First-principles data

## TiNiSi-type MnCoGe
r²SCAN results
modulus of rigidity (G): 64.8 GPa
E: 170 GPa

## Ir2Si (space group Fm-3m)
LDA results
ΔHf: -0.47 eV atom⁻¹

## KNi2CoO6 (space group P1)
r2SCAN+U results
mean atomic volume: 12.2 Å3/atom

## L12 CoPd3
GGA-PBEsol results
minimum eigenvalue of the electron-phonon resistivity tensor ρe-ph at 300 K: 4.04 μΩ·cm
mean spin polarisation of the phonon-limited current: 77 %
magnitude of the mean phonon-limited current spin polarization: 77 %
maximum current spin polarization in any direction (electron–phonon scattering only): 77 %

## CsIn(TeO3)BrCl (space group P21/c)
HSE06 results
ΔHf: -1.40 eV atom⁻¹

## AlRhO3 (space group C2/m)
Boltzmann equation in the hybrid HSE06 results
relative coherence contribution to the lattice thermal conductivity at 300 K (BTE, HSE06): 0.25 %
lattice thermal conductivity anisotropy ratio κ_max/κ_min at 300 K (BTE, HSE06): 2.73
smallest eigenvalue of κ_lat (HSE06, phonon BTE, T = 300 K): 39.71 W/mK
mean relative phonon linewidth at 300 K (BTE, HSE06): 0.39 %
Tr(κph)/3 at 300 K at the HSE06 level: 68.4 W/mK

## (1 0 2)-oriented beta-MnB surface
r²SCAN results
surface energy per unit area: 2.91 J m⁻²

## ordered Sc0.2Al0.8N (space group Cmc21), non-spin-polarized
r²SCAN results
ΔHf: -1.66 eV atom⁻¹

## GeB4Se4 (space group I-4)
r2SCAN+rVV10 results
modulus of rigidity (G): 84 GPa
E: 196 GPa

## NiTeS (space group Pnma)
r²SCAN results
density ρ: 6.58 g/cm^3
energy above the lowest-energy combination of other phases: 70 meV/atom
cohesion energy: 3.56 eV atom⁻¹
D(EF): 0.51 per eV per atom

## Mg2PbAs2 (space group P63/mmc)
r2SCAN+rVV10 results
density ρ: 5.50 g/cm^3
energy above the lowest-energy combination of other phases: 54 meV/atom
cohesion energy: 3.07 eV atom⁻¹

## ZnBeTe2 (space group I-42d)
HSE06 results
theoretical smallest valence-to-conduction band separation at the same k-point: 2.83 eV

## Mo2O3(PO4)2 (space group Fmm2)
r2SCAN+U results
density ρ: 3.48 g/cm^3
energy above the lowest-energy combination of other phases: 21 meV/atom

## In3AlF6 (space group R-3)
an optimally tuned hybrid with spin-orbit coupling results
theoretical band gap: 3.82 eV

## IrOs2Te6 (space group Pnma), compare: mixture
GGA-PBEsol results
GGA-PBEsol atomic volume: 23.36 Å3/atom
E_f (PBEsol): -0.140 eV atom⁻¹

## ZnGa2As2S (space group Imm2)
HSE06 results
theoretical band gap: 1.85 eV